First-principles data

PBE+D3(BJ) run on ordered In0.25Al0.75As [I4/mmm], cadmium-for-aluminum substitution (Cd_Al) (site 2 of 2), 1 out of 12 (remark: doubtful: it includes the strain energy of another functional's geometry) finished: substitutional energy = 0.75 eV
PET-MAD-S 1.6 (machine-learned potential) run on CsCl-type YCu, silver-for-copper substitution (Ag_Cu), 1 out of 16 finished: substitutional energy = -0.09 eV
GGA-PBEsol run on PdNiSi2 [Pmn21], zinc-for-silicon substitution (Zn_Si) (site 2 of 2), 1 out of 16 (remark: doubtful: it includes the strain energy of another functional's geometry) finished: substitutional energy = 0.30 eV
SevenNet-l3i5 (machine-learned potential) run on BSb [F-43m], Si substituting for B, 1 in 16 finished: substitutional energy = 0.30 eV
LAK run on TiWAl6 [C2/m], Cd substituting for Al (next to 8 Al, 2 Ti and 2 W), 1 in 18 (remark: doubtful: it includes the strain energy of another functional's geometry) finished: substitutional energy = 1.54 eV
GGA-PBEsol run on Ti [Fm-3m], Mn substituting for Ti, 1 in 27 finished: substitutional energy = 0.40 eV
r²SCAN run on Ba2ZrTiO6 [Pmm2], In substituting for Ti, 1 in 4 finished: substitutional energy = 6.59 eV
PBE+D3 run on rutile germanium(IV) oxide [P42/mnm], gallium-for-germanium substitution (Ga_Ge), 1 out of 8 (remark: doubtful: it includes the strain energy of another functional's geometry) finished: substitutional energy = 1.02 eV
GGA-PBE run on WNbSi4 [C2/m], rhenium-for-niobium substitution (Re_Nb), 1 out of 6 finished: substitutional energy = 0.21 eV
optB88-vdW run on Li3NbS4 [P-43m], copper-for-lithium substitution (Cu_Li), 1 out of 12 finished: substitutional energy = 1.75 eV
LDA run on diamond (carbon), substitutional phosphorus (P_C), 1 out of 54 (remark: doubtful: it includes the strain energy of another functional's geometry) finished: substitutional energy = 6.37 eV
MACE-MPA-0 (machine-learned potential) run on ordered PtNiGe0.75Si1.25 [Pm], cobalt-for-nickel substitution (Co_Ni) (next to 4 Pt and 6 Si), 1 out of 8 finished: substitutional energy = -0.12 eV
SevenNet-0 (machine-learned potential) run on W2B [I4/mcm], Ta substituting for W, 1 in 16 finished: substitutional energy = -0.79 eV
PET-OMat-S (machine-learned potential) run on fluorite-type cobalt disilicide, indium-for-silicon substitution (In_Si), 1 out of 16 finished: substitutional energy = 1.88 eV
GGA-PBE run on Ti2NbAl9 [C2/m], tin-for-aluminum substitution (Sn_Al) (site 1 of 4), 1 out of 18 (remark: doubtful: it relaxed to a cell whose proportions differ from the given one's by over 8%) finished: substitutional energy = 0.77 eV
MACE-MPA-0 (machine-learned potential) run on Ga4AlN5 [R3m], Cd substituting for Ga (site 2 of 4), 1 in 16 finished: substitutional energy = 3.09 eV
GGA-PBE run on GaAl2Sb2As [Cm], tin-for-aluminum substitution (Sn_Al), 1 out of 10 (remark: doubtful) finished: substitutional energy = 0.85 eV
PBE+rVV10L run on Ir2PtNiSi4 [Pm], Al substituting for Si (site 2 of 4), 1 in 16 (remark: doubtful: it includes the strain energy of another functional's geometry) finished: substitutional energy = 0.00 eV
MACE-MPA-0 (machine-learned potential) run on GaAlO3 [R32], germanium-for-aluminum substitution (Ge_Al), 1 out of 8 finished: substitutional energy = 4.21 eV
GGA-PBE run on ZrTi2N3 [I4/mmm], vanadium-for-titanium substitution, 1 out of 10 finished: substitutional energy = 1.53 eV
MS2 run on SrAg4AsSb [R3m], Ge substituting for As, 1 in 4 (remark: doubtful: it includes the strain energy of another functional's geometry) finished: substitutional energy = 0.48 eV
PBE+D3(BJ) run on ordered CaInSb0.25As0.75 [R3m], phosphorus-for-antimony substitution (P_Sb), 1 out of 4 (remark: doubtful: it includes the strain energy of another functional's geometry) finished: substitutional energy = -0.34 eV
MACE-MPA-0 (machine-learned potential) run on Si4Ge3C [P-43m], phosphorus-for-germanium substitution (P_Ge), 1 out of 12 finished: substitutional energy = -0.77 eV
SevenNet-0 (machine-learned potential) run on NiAs-type PtSn [P63/mmc], Ni substituting for Pt, 1 in 16 finished: substitutional energy = 0.61 eV